hexagonal wurtzite AlN(0001) slab between the Ti-terminated (111) surfaces of two TiN electrodes shorted together, 8 cation planes thick, rock-salt TiN strained to fit the film, abrupt single-domain model, with 2/3 N added for each outermost cation at its top interface, polarized toward the top interface, at the interface that the polarization points toward | r²SCAN+rVV10 (remark: not checked against measurements) | interfacial N–Ti contact density (N in the film, Ti in the electrode): 24.0 per nm² | minimum N(film)–Ti(electrode) interatomic distance d_min: 2.01 angstrom | average N(film)–Ti(electrode) bond length: 2.01 angstrom | interfacial Al–Ti contact density (Al in the film, Ti in the electrode): 8.0 per nm² | minimum Al(film)–Ti(electrode) interatomic distance d_min: 3.37 angstrom | average Al(film)–Ti(electrode) bond length: 3.37 angstrom